First-principles data

When Te3Se4 [C2/m] is calculated with PBEsol+D3, the density of states within about 0.2 eV of the Fermi level is 0.129 states/eV per atom.

We ran r2SCAN on V3S2Se4 [P3m1] and found that its density of states within about 0.2 eV of the Fermi level is 0.122 states/eV per atom, its spin polarisation near the Fermi level is -17.01 % and its largest spin moment on one atom is 1.030 μB.

When CoNiCu4Al4 [Cm] (external pressure of 1.5 GPa) is calculated with PBEsol, the density of states within about 0.2 eV of the Fermi level is 0.537 states/eV per atom.

We ran SCAN+rVV10 on V3Co7 [C2/m] and found that its density of states within about 0.2 eV of the Fermi level is 0.827 states/eV per atom.

We ran PBEsol+SOC on UAgSn [P6_3/mmc] and found that its density of states within about 0.2 eV of the Fermi level is 1.653 states/eV per atom, its largest spin moment on one atom is 2.290 μB and its largest orbital moment on one atom, in size is 1.460 μB.

When Ta5CN4 [R-3m] is calculated with r2SCAN, the density of states within about 0.2 eV of the Fermi level is 0.339 states/eV per atom.

When NbRu3 [I4/mmm] (-3.6% uniaxial strain along [001]) is calculated with optB88-vdW, the density of states within about 0.2 eV of the Fermi level is 1.143 states/eV per atom, the mean Fermi velocity is 4.202 10⁵ m/s, the energy relative to the unstrained cell is 15.24 meV/atom and the uniaxial stress, positive in tension is -8.404 GPa.

We ran LDA on gamma-Cu3Sn [Fm-3m] (at 8 GPa) and found that its density of states within about 0.2 eV of the Fermi level is 0.203 states/eV per atom and its mean Fermi velocity is 12.70 10⁵ m/s.

We ran PBEsol on FePtNi4 [Cmmm] (biaxially strained by +1.5% in the (100) plane) and found that its density of states within about 0.2 eV of the Fermi level is 1.042 states/eV per atom, its spin polarisation near the Fermi level is -66.57 %, its largest spin moment on one atom is 2.896 μB, its energy relative to the unstrained cell is 4.205 meV/atom and its mean in-plane stress, positive in tension is 3.880 GPa.

When Mg3Y3PtCu2 [P-62m] (at 2 GPa) is calculated with r2SCAN, the density of states within about 0.2 eV of the Fermi level is 0.941 states/eV per atom.

We ran LDA on Pt3Se4Te2 [Cm] (external pressure of 3 GPa) and found that its density of states within about 0.2 eV of the Fermi level is 0.338 states/eV per atom.

When ordered Sn0.5Ge0.5 [C2/m] (biaxially strained by -3.6% in the (010) plane) is calculated with PBEsol, the density of states within about 0.2 eV of the Fermi level is 0.385 states/eV per atom, the energy relative to the unstrained cell is 33.24 meV/atom and the mean in-plane stress, positive in tension is -7.190 GPa.